First-principles data

| Formula | Symmetry | System | Method | Result |
|---|---|---|---|---|
| Sc6RuGa2 | P-62m | (10-10) surface, 19.8 Å film | r2SCAN meta-GGA | DOS within ~0.2 eV of EF 1.101 states/eV per atom |
| Sb2S2Te | R3m | - | rVV10 | volume per atom 27.9 Å³/atom |
| Al11Cu5 | P4mm | - | HSE06 hybrid DFT | K0 97 GPa |
| PtRh2Ru | I-4m2 | - | PET-OMAD-S (machine-learned potential) | isotropic shear modulus μ (Hill approximation) 177.0 GPa; VRH Young's modulus 443.8 GPa; elastic constant C11 494.0 GPa; elastic constant C12 200.7 GPa; elastic constant C13 207.1 GPa; elastic constant C33 484.7 GPa |
| BaPdSeS | P21/m | - | WC | volume per atom 26.3 Å³/atom |
| Mo3TiSi2C6 | P3m1 | vanadium incorporated on the titanium sublattice, site fraction 1/4 | PET-OMat-S (machine-learned potential) | substitutional energy 0.43 eV |
| A15 W | - | substitutional titanium atom (14-fold site), 12.5% Ti-doped | PBEsol+DMFT | largest long-lived d-shell local moment in the paramagnetic state 0.096 μ_B; instantaneous d-shell moment (maximum over sites) 1.576 μ_B |
| ordered ZrS0.5Se1.5 | - | isolated sheet | r2SCAN meta-GGA | VBM depth below vacuum 6.10 eV |